Calculated properties

Q: What does HSE06 hybrid DFT give for near-interface O vacancy in HfO2/Si(001) (0.3 Å into the amorphous HfO2 from interface 1, the upper (001) face of Si against HfO2) (remark: one site in one model; a metastable level; a lower structure may be missing; this method missed its lab check)?
A: The transition level above valence band of Si (+2/+1) is 0.12 eV.

Task: estimate the HSE06 hybrid DFT result for threefold-coordinated Si atom bonded to two N and one O, close to the Si4O5N2/Si(001) interface (1.9 Å into the amorphous Si4O5N2 from interface 1) (remark: one site in one model; one charge is only metastable; this method missed its lab check).
Answer: transition level above valence band of Si (0/-1) 1.59 eV

Q: What does TASK give for near-interface Si dangling bond (back bonds: 2 Si, 1 O) in a HfO2/SiO2/Si(001) stack (0.6 Å into the Si from interface 1, the upper (001) face of Si against SiO2) (remark: one site in one model; one charge is only metastable; the same calculation in HSE06 failed its lab check)?
A: The transition level above valence band of Si (0/-1) is 1.27 eV.

Task: estimate the r2SCAN meta-GGA result for an O vacancy near the interface of Hf0.5Zr0.5O2/SiO2 on the Si(001) substrate (2.6 Å into the amorphous SiO2 from interface 3, the second interface of SiO2 with Hf0.5Zr0.5O2, at a site bonded to 1 Hf + 1 Si) (remark: one site in one model; the same calculation in HSE06 missed its lab check).
Answer: transition level above valence band of Si (+1/0) 0.16 eV